Relaxed structures from a DFT study of randomly placed Pd atoms on Ni sites in NiSi (Pnma); 12.0 per 100 lattice sites, or 24% of the Ni sites

They can include metastable forms, forms that only their symmetry keeps from distorting, and reference structures, such as a clean host or a free molecule. Many lattices were held, and may come from another functional. Learned potentials proposed many of the starting structures, and made any amorphous part.

A periodic cell (73 Ni, 23 Pd and 96 Si atoms), relaxed in PBEsol with the lattice free:
192
Lattice="-0.0002 6.6327 -11.4494 -10.5679 -6.622 -5.7186 -10.5641 6.6185 5.716" pbc="T T T"
Ni -10.578 -0.79 -15.368
Si -12.256 0.75 -14.681
Si -14.208 2.478 -13.784
Si -8.817 2.504 -13.769
Ni -15.795 4.165 -13.267
Ni -10.491 0.782 -13.209
Ni -10.497 4.183 -13.209
Ni -5.26 4.16 -13.25
Ni -13.12 4.171 -12.572
Ni -13.156 0.842 -12.535
Ni -7.884 0.809 -12.518
Ni -7.91 4.197 -12.523
Si -11.576 -0.821 -11.969
Si -11.43 2.485 -11.984
Si -16.868 5.784 -12.004
Si -6.293 5.792 -11.958
Si -6.344 2.576 -11.927
Si -11.47 5.757 -11.868
Si -14.876 4.179 -11.159
Si -9.574 -2.492 -11.105
Si -14.908 0.738 -11.062
Si -9.573 0.886 -11.036
Si -4.333 4.137 -11.035
Si -9.592 4.157 -10.975
Ni -13.27 -0.837 -10.381
Ni -7.974 -0.835 -10.384
Pd -13.202 2.521 -10.411
Ni -7.986 2.509 -10.353
Ni -18.538 5.763 -10.383
Ni -13.21 5.766 -10.368
Ni -7.985 5.825 -10.366
Ni -2.662 5.816 -10.348
Pd -10.592 -4.135 -9.665
Pd -10.616 -0.846 -9.693
Pd -15.877 2.505 -9.664
Ni -10.57 2.494 -9.687
Pd -15.896 5.747 -9.68
Ni -10.57 5.824 -9.666
Pd -5.324 2.481 -9.631
Pd -5.327 5.813 -9.649
Si -12.131 4.192 -9.06
Si -1.666 4.159 -9.065
Si -17.637 7.482 -9.087
Si -12.348 0.812 -9.006
Si -7.037 0.799 -9.017
Si -7.072 4.172 -8.978
Si -12.209 7.407 -9.005
Si -12.331 -2.437 -8.92
Si -17.598 4.172 -8.921
Si -7.007 7.446 -8.943
Si -8.806 -0.816 -8.168
Si -14.07 5.825 -8.167
Si -14.194 -0.816 -8.132
Si -8.861 2.53 -8.137
Si -3.537 2.485 -8.073
Si -19.427 5.793 -8.133
Si -8.905 5.814 -8.127
Si -3.532 5.802 -8.093
Si -14.177 9.11 -8.141
Si -14.189 2.425 -8.017
Si -8.942 9.107 -8.045
Ni -10.525 -2.453 -7.466
Ni -15.813 0.811 -7.476
Pd -10.546 0.832 -7.471
Ni -5.251 0.792 -7.519
Ni -10.51 4.148 -7.477
Ni -5.25 4.188 -7.492
Ni -10.52 7.443 -7.493
Ni -5.244 7.413 -7.49
Pd -15.838 7.465 -7.498
Ni -10.505 10.791 -7.483
Ni -15.818 4.153 -7.429
Pd -7.865 -2.498 -6.791
Ni -13.211 -2.417 -6.78
Ni -13.192 0.784 -6.761
Ni -7.886 0.823 -6.812
Ni -18.43 4.13 -6.798
Ni -7.926 4.193 -6.81
Ni -2.584 4.159 -6.839
Ni -7.914 7.421 -6.807
Ni -13.129 7.477 -6.8
Pd -13.126 10.799 -6.817
Ni -7.924 10.776 -6.827
Pd -13.168 4.149 -6.747
Si -11.52 -4.138 -6.309
Si -6.232 2.499 -6.335
Si -6.237 9.11 -6.337
Si -6.225 -0.771 -6.157
Si -16.796 2.471 -6.177
Si -6.271 5.793 -6.169
Si -11.557 -0.893 -6.092
Si -11.499 2.498 -6.058
Si -16.828 5.756 -6.112
Si -11.482 5.85 -6.136
Si -11.459 9.078 -6.142
Si -11.455 12.487 -6.113
Si -4.345 0.75 -5.355
Si -4.339 4.222 -5.358
Si -9.538 -5.837 -5.294
Si -14.965 -2.453 -5.273
Si -14.912 0.816 -5.258
Si -9.66 4.188 -5.273
Si -9.642 7.413 -5.275
Si -9.66 10.807 -5.276
Si -9.639 -2.429 -5.247
Si -9.593 0.776 -5.191
Si -14.963 4.159 -5.18
Si -14.797 7.415 -5.242
Pd -13.242 -4.141 -4.656
Ni -18.512 2.464 -4.677
Pd -7.948 2.517 -4.666
Pd -2.663 2.472 -4.682
Ni -7.97 5.793 -4.651
Pd -7.969 9.107 -4.671
Ni -7.95 -4.124 -4.629
Ni -13.29 -0.835 -4.644
Ni -7.952 -0.836 -4.619
Ni -13.285 2.443 -4.633
Ni -13.238 5.819 -4.631
Ni -13.205 9.113 -4.629
Ni -5.344 -0.827 -3.955
Ni -15.896 2.458 -3.951
Ni -10.614 5.822 -3.954
Pd -10.572 -4.167 -3.901
Ni -15.903 -0.821 -3.941
Ni -10.604 -0.839 -3.911
Ni -10.592 2.478 -3.924
Pd -5.299 2.488 -3.918
Ni -5.319 5.785 -3.942
Ni -15.9 5.85 -3.933
Ni -10.607 9.108 -3.931
Si -12.205 0.821 -3.413
Si -17.477 4.131 -3.426
Si -12.323 4.128 -3.39
Si -6.971 -2.48 -3.311
Si -12.25 -2.389 -3.256
Si -6.982 0.743 -3.26
Si -17.502 0.891 -3.275
Si -12.251 7.449 -3.335
Si -6.958 7.369 -3.272
Si -1.707 0.734 -3.24
Si -6.977 4.238 -3.239
Si -14.199 -0.885 -2.478
Si -3.638 -0.793 -2.478
Si -14.202 2.546 -2.455
Si -8.84 5.843 -2.451
Si -8.88 -0.835 -2.423
Si -19.404 2.408 -2.417
Si -8.872 2.439 -2.353
Si -14.174 5.795 -2.448
Si -3.583 2.47 -2.251
Si -8.943 9.103 -2.337
Ni -15.81 0.828 -1.795
Ni -10.519 0.78 -1.811
Ni -5.251 0.774 -1.773
Ni -15.815 4.158 -1.809
Pd -10.56 4.188 -1.811
Ni -5.237 4.164 -1.762
Ni -10.535 7.399 -1.831
Ni -10.528 10.815 -1.831
Ni -18.417 0.834 -1.078
Pd -13.176 0.799 -1.119
Ni -7.895 0.786 -1.098
Ni -2.589 0.752 -1.084
Ni -13.208 4.183 -1.121
Ni -7.891 4.152 -1.107
Ni -13.174 7.395 -1.132
Ni -7.866 7.472 -1.113
Si -11.521 9.107 -0.653
Si -11.432 2.438 -0.464
Si -6.198 2.473 -0.532
Si -6.199 5.797 -0.503
Si -16.749 2.45 -0.427
Si -11.563 5.865 -0.402
Si -9.629 7.451 0.321
Si -14.964 0.849 0.433
Si -9.643 0.773 0.399
Si -4.348 0.829 0.371
Si -14.946 4.188 0.397
Si -9.675 4.151 0.498
Pd -13.226 2.521 1.072
Pd -7.951 2.467 1.062
Ni -13.275 5.787 1.063
Pd -7.949 5.81 1.072
Ni -10.586 2.433 1.796
Ni -15.908 2.527 1.767
Ni -5.314 2.459 1.793
Ni -10.583 5.873 1.784
Si -12.11 4.222 2.351
Si -6.931 4.127 2.482
Si -8.906 5.803 3.385
Ni -10.504 7.423 3.953

A periodic cell (73 Ni, 23 Pd and 96 Si atoms), relaxed in PBEsol with the lattice free:
192
Lattice="0.0048 -0.0027 -11.3622 -10.5061 -10.0788 0.002 -10.4939 10.0665 0.0065" pbc="T T T"
Si -14.834 -2.457 -10.956
Si -4.282 -2.47 -10.951
Si -14.764 -5.88 -10.867
Si -9.534 -5.875 -10.877
Si -9.509 -2.51 -10.889
Si -4.368 0.72 -10.909
Si -9.548 0.82 -10.924
Si -14.71 4.121 -10.87
Si -9.496 4.118 -10.937
Si -9.541 7.617 -10.94
Si -19.995 0.811 -10.809
Si -14.814 0.836 -10.757
Ni -7.96 -7.531 -10.266
Ni -7.934 -4.174 -10.282
Pd -13.115 -4.132 -10.341
Ni -18.426 -0.893 -10.292
Ni -13.12 -0.888 -10.303
Ni -7.915 -0.835 -10.28
Ni -2.703 -0.837 -10.262
Ni -7.943 2.432 -10.31
Ni -13.121 2.486 -10.299
Ni -2.656 2.479 -10.275
Ni -13.167 5.862 -10.317
Ni -7.927 5.925 -10.332
Ni -10.505 -7.599 -9.59
Ni -15.818 -4.16 -9.649
Ni -10.482 -4.182 -9.623
Pd -5.298 -4.194 -9.594
Ni -15.845 -0.882 -9.623
Ni -5.332 -0.885 -9.581
Ni -10.466 -0.824 -9.598
Pd -5.31 2.448 -9.601
Ni -10.531 2.495 -9.623
Ni -15.858 2.56 -9.607
Pd -10.541 5.852 -9.636
Ni -10.532 9.242 -9.582
Si -12.137 -5.934 -9.095
Si -17.479 0.819 -9.089
Si -12.104 0.804 -9.07
Si -6.993 4.219 -9.144
Si -6.995 -5.888 -8.95
Si -17.435 -2.534 -8.979
Si -12.012 -2.451 -9.015
Si -1.651 0.815 -8.986
Si -12.173 4.134 -9.041
Si -12.285 7.574 -9.014
Si -6.977 -2.472 -8.945
Si -6.977 0.765 -8.921
Si -14.079 -0.879 -8.215
Si -14.107 2.532 -8.189
Si -14.145 -4.14 -8.106
Si -8.773 -4.143 -8.073
Si -3.617 -0.853 -8.064
Si -19.267 -0.813 -8.101
Si -8.864 2.416 -8.117
Si -3.501 2.398 -8.057
Si -8.752 5.895 -8.074
Si -8.769 -7.619 -8.048
Si -8.823 -0.831 -8.024
Si -14.056 5.936 -8.012
Ni -10.445 -9.279 -7.461
Pd -10.415 -5.911 -7.464
Ni -15.72 -2.467 -7.482
Pd -15.752 0.824 -7.474
Pd -5.233 4.18 -7.462
Pd -10.475 7.597 -7.458
Ni -10.382 -2.498 -7.43
Ni -5.235 -2.499 -7.423
Ni -10.446 0.821 -7.45
Ni -5.216 0.785 -7.421
Ni -15.749 4.181 -7.42
Ni -10.47 4.153 -7.447
Ni -18.317 -2.488 -6.768
Pd -13.052 -2.481 -6.75
Ni -18.326 0.801 -6.751
Pd -7.86 4.114 -6.757
Pd -13.088 -5.865 -6.737
Ni -7.805 -5.851 -6.744
Ni -7.824 -2.499 -6.736
Ni -2.612 -2.478 -6.737
Pd -13.073 0.812 -6.749
Ni -7.841 0.824 -6.73
Ni -2.609 0.767 -6.743
Pd -13.111 4.146 -6.721
Si -11.496 -7.69 -6.171
Si -6.203 -4.179 -6.148
Si -16.629 -4.098 -6.132
Si -11.3 -4.146 -6.074
Si -16.728 -0.888 -6.09
Si -6.216 -0.85 -6.136
Si -11.326 -0.839 -6.067
Si -0.99 -0.777 -6.083
Si -6.187 2.384 -6.061
Si -11.359 2.48 -6.085
Si -16.741 2.555 -6.104
Si -11.487 5.864 -6.143
Si -20.003 0.758 -5.254
Si -9.43 -5.791 -5.156
Si -14.871 -2.462 -5.189
Si -9.502 -2.51 -5.177
Si -4.321 -2.526 -5.231
Si -9.526 0.822 -5.194
Si -4.297 0.809 -5.205
Si -9.614 4.106 -5.196
Si -9.525 7.65 -5.209
Si -14.8 0.829 -5.078
Si -14.868 4.198 -5.138
Si -4.365 4.167 -5.081
Ni -7.928 -7.565 -4.617
Ni -7.881 -4.126 -4.598
Ni -18.418 -0.869 -4.597
Ni -13.13 -0.862 -4.571
Ni -2.728 -0.875 -4.633
Ni -7.898 -0.845 -4.598
Ni -7.933 2.44 -4.572
Ni -13.142 2.494 -4.583
Ni -2.68 2.505 -4.602
Ni -13.19 5.891 -4.575
Pd -7.894 5.904 -4.581
Pd -13.137 -4.163 -4.527
Pd -10.508 -7.545 -3.921
Ni -10.489 -4.184 -3.859
Ni -15.786 -4.148 -3.872
Ni -5.297 -4.148 -3.925
Ni -15.827 -0.856 -3.902
Ni -5.325 -0.858 -3.932
Ni -10.483 -0.84 -3.893
Ni -5.31 2.436 -3.899
Ni -15.834 2.518 -3.938
Ni -10.529 2.484 -3.879
Pd -10.55 5.894 -3.853
Ni -10.544 9.222 -3.915
Si -6.987 -5.847 -3.389
Si -17.499 0.826 -3.359
Si -12.109 0.813 -3.368
Si -1.728 0.779 -3.412
Si -6.922 -2.498 -3.29
Si -6.931 0.798 -3.287
Si -12.203 4.144 -3.278
Si -6.972 4.102 -3.329
Si -12.218 7.617 -3.274
Si -12.168 -5.905 -3.201
Si -17.407 -2.468 -3.217
Si -12.085 -2.435 -3.226
Si -14.067 -0.928 -2.452
Si -14.031 2.537 -2.468
Si -19.29 -0.893 -2.404
Si -3.637 -0.906 -2.44
Si -8.805 -0.832 -2.383
Si -8.829 2.483 -2.358
Si -3.551 2.517 -2.442
Si -14.037 5.918 -2.384
Si -8.716 -7.533 -2.319
Si -8.799 -4.177 -2.35
Si -14.063 -4.132 -2.261
Si -8.822 5.876 -2.184
Ni -15.698 -2.499 -1.763
Ni -10.386 -2.493 -1.762
Ni -5.227 -2.514 -1.774
Pd -15.748 0.849 -1.777
Ni -10.435 0.827 -1.774
Ni -5.226 0.787 -1.788
Pd -15.729 4.203 -1.786
Ni -10.457 4.158 -1.756
Pd -5.226 4.177 -1.771
Pd -10.453 -9.277 -1.748
Ni -10.406 -5.885 -1.738
Ni -10.47 7.602 -1.748
Ni -13.07 -5.904 -1.059
Ni -7.849 -5.842 -1.053
Ni -7.84 -2.477 -1.078
Ni -2.598 -2.486 -1.08
Ni -13.041 -2.445 -1.066
Pd -13.07 0.797 -1.052
Ni -7.854 0.789 -1.077
Pd -2.606 0.808 -1.06
Ni -7.831 4.149 -1.065
Ni -13.065 4.167 -1.077
Ni -18.334 -2.489 -1.045
Ni -18.338 0.796 -1.038
Si -11.353 -4.182 -0.558
Si -11.514 5.873 -0.578
Si -6.296 -4.122 -0.502
Si -6.227 -0.859 -0.462
Si -6.289 2.401 -0.52
Si -11.398 2.535 -0.46
Si -6.236 5.941 -0.455
Si -11.428 -7.486 -0.385
Si -16.732 -0.885 -0.427
Si -11.353 -0.877 -0.433
Si -16.79 2.531 -0.382
Si -11.448 9.138 -0.351

A periodic cell (73 Ni, 23 Pd and 96 Si atoms), relaxed in PBEsol with the lattice free:
192
Lattice="5.2794 -0.0008 -11.4169 10.5536 6.6476 5.7064 5.2799 -13.3 -0.0005" pbc="T T T"
Si 6.164 -2.619 -10.986
Ni 7.854 -7.377 -10.334
Ni 7.881 -4.183 -10.306
Pd 7.942 -0.825 -10.327
Pd 10.503 -10.748 -9.645
Pd 10.498 -7.527 -9.633
Ni 10.55 -4.135 -9.58
Pd 5.229 -0.881 -9.617
Si 14.2 -9.07 -9.111
Si 8.751 -9.13 -9.045
Si 8.855 -5.77 -8.977
Si 8.92 -2.564 -8.964
Si 8.955 0.836 -8.901
Si 12.297 -10.82 -8.053
Si 6.904 -7.383 -8.146
Si 12.258 -7.445 -8.093
Si 12.271 -4.173 -8.077
Si 6.982 -4.144 -8.128
Si 12.263 -0.833 -8.106
Si 7.02 -0.89 -7.985
Pd 15.904 -9.125 -7.486
Ni 15.895 -5.88 -7.452
Ni 10.601 -5.813 -7.478
Ni 5.327 -2.582 -7.467
Ni 10.641 -2.495 -7.493
Ni 10.673 0.82 -7.491
Ni 10.578 -9.145 -7.415
Pd 5.29 0.846 -7.43
Pd 7.922 -9.128 -6.772
Ni 7.984 -5.818 -6.802
Ni 13.257 -5.836 -6.768
Ni 7.972 -2.541 -6.768
Ni 13.256 -2.492 -6.804
Ni 13.267 0.845 -6.827
Ni 13.228 4.129 -6.805
Pd 13.236 -9.111 -6.709
Ni 7.952 0.819 -6.733
Si 9.59 -4.155 -6.255
Si 9.563 -0.848 -6.259
Si 4.375 -0.945 -6.179
Si 9.584 2.382 -6.16
Si 14.843 2.504 -6.154
Si 14.791 5.725 -6.2
Si 9.647 -7.434 -6.125
Si 14.878 -4.237 -6.134
Si 14.86 -0.742 -6.126
Si 9.615 -10.779 -6.036
Si 14.92 -7.397 -6.033
Si 11.593 0.855 -5.355
Si 11.547 -5.883 -5.306
Si 6.287 -5.749 -5.336
Si 6.247 -2.517 -5.257
Si 11.591 -2.481 -5.34
Si 16.76 0.874 -5.274
Si 6.166 -9.196 -5.235
Si 11.448 -9.136 -5.153
Si 16.812 -5.847 -5.239
Si 11.581 4.204 -5.197
Si 16.747 -2.465 -5.07
Si 6.275 0.837 -5.124
Ni 7.885 -4.164 -4.673
Pd 2.608 -0.862 -4.653
Ni 7.853 -0.846 -4.656
Ni 7.871 -10.82 -4.602
Ni 7.891 -7.479 -4.636
Ni 13.153 -7.456 -4.58
Ni 18.425 -7.509 -4.603
Ni 13.182 -4.19 -4.646
Ni 18.373 -4.177 -4.629
Ni 13.175 -0.797 -4.642
Ni 7.863 2.499 -4.576
Ni 13.16 2.495 -4.629
Ni 5.268 -4.19 -3.954
Pd 10.533 -4.163 -3.965
Pd 10.507 -0.784 -3.974
Ni 10.529 -10.806 -3.872
Ni 15.812 -7.483 -3.884
Pd 5.258 -7.406 -3.919
Ni 10.52 -7.447 -3.915
Ni 15.766 -4.216 -3.936
Ni 5.264 -0.866 -3.925
Ni 15.766 -0.737 -3.93
Pd 10.512 2.47 -3.896
Ni 15.764 2.479 -3.918
Si 8.855 -5.858 -3.371
Si 3.698 -2.589 -3.359
Si 14.207 -2.492 -3.431
Si 8.905 -9.131 -3.335
Si 14.102 -9.094 -3.269
Si 14.161 -5.842 -3.294
Si 19.279 -5.818 -3.289
Si 8.731 -2.49 -3.32
Si 3.643 0.86 -3.287
Si 14.132 0.872 -3.294
Si 8.739 0.815 -3.247
Si 14.087 4.092 -3.241
Si 6.968 -4.115 -2.463
Si 7.017 -10.774 -2.44
Si 7.009 -7.571 -2.398
Si 12.238 -7.465 -2.395
Si 17.513 -7.508 -2.35
Si 12.314 -4.273 -2.413
Si 17.449 -4.223 -2.427
Si 1.665 -0.86 -2.409
Si 6.937 -0.859 -2.38
Si 12.31 -0.709 -2.424
Si 6.963 2.518 -2.364
Si 12.256 2.485 -2.32
Ni 5.305 -9.167 -1.81
Ni 10.621 -9.115 -1.796
Ni 10.599 -5.854 -1.786
Ni 15.865 -5.853 -1.774
Ni 5.347 -2.555 -1.764
Ni 15.863 -2.512 -1.822
Pd 10.562 -2.45 -1.756
Ni 5.363 0.819 -1.803
Ni 15.888 0.925 -1.812
Ni 10.566 4.162 -1.767
Ni 5.333 -5.734 -1.748
Ni 10.539 0.821 -1.748
Ni 8.039 -9.156 -1.121
Ni 13.216 -9.122 -1.078
Ni 13.286 -5.862 -1.072
Pd 7.949 -5.833 -1.069
Ni 18.475 -5.8 -1.071
Pd 2.692 -2.573 -1.091
Ni 7.925 -2.495 -1.059
Pd 13.254 -2.504 -1.092
Ni 2.722 0.815 -1.147
Ni 7.913 0.826 -1.07
Ni 13.249 0.884 -1.076
Ni 13.218 4.12 -1.067
Si 9.709 -10.817 -0.554
Si 14.96 -0.754 -0.594
Si 14.891 -7.509 -0.462
Si 4.32 -7.395 -0.537
Si 9.583 -4.177 -0.461
Si 4.45 -0.819 -0.498
Si 9.541 2.499 -0.497
Si 9.66 -7.526 -0.428
Si 14.92 -4.208 -0.442
Si 9.535 -0.759 -0.392
Si 14.875 2.487 -0.429
Si 4.397 -4.185 -0.347
Si 6.268 -9.105 0.281
Si 6.239 -12.488 0.38
Si 11.561 -5.897 0.361
Si 16.746 -5.805 0.431
Si 11.436 0.896 0.385
Si 11.439 4.089 0.408
Si 11.514 -9.144 0.452
Si 6.212 -5.756 0.509
Si 6.252 -2.504 0.483
Si 6.229 0.831 0.456
Si 11.473 -2.446 0.55
Pd 7.943 -10.833 1.025
Ni 13.165 -7.535 1.039
Ni 7.864 2.505 1.05
Ni 13.126 2.487 1.046
Ni 7.886 -7.493 1.06
Ni 7.869 -4.171 1.117
Ni 13.152 -4.189 1.054
Ni 7.831 -0.801 1.074
Pd 13.163 -0.735 1.076
Ni 15.778 -7.533 1.732
Ni 10.553 -7.437 1.75
Ni 5.284 2.473 1.746
Ni 10.454 2.487 1.739
Pd 10.51 -4.256 1.79
Ni 15.798 -4.172 1.76
Ni 5.279 -0.837 1.79
Ni 10.469 -0.742 1.777
Si 14.103 -5.855 2.266
Si 8.781 -2.448 2.347
Si 14.152 -2.576 2.356
Si 8.84 0.85 2.37
Si 8.863 4.14 2.378
Si 8.825 -5.9 2.459
Si 14.137 0.983 2.501
Si 12.16 2.442 3.214
Si 12.313 -7.455 3.25
Si 12.313 -4.267 3.313
Si 12.176 -0.664 3.332
Si 7.013 2.465 3.252
Pd 15.836 -5.839 3.866
Pd 10.546 -2.473 3.944
Ni 10.535 0.886 3.925
Ni 10.563 4.115 3.901
Ni 13.223 -5.867 4.648
Pd 13.185 -2.437 4.659
Ni 13.218 0.924 4.657
Si 14.815 -4.147 5.234
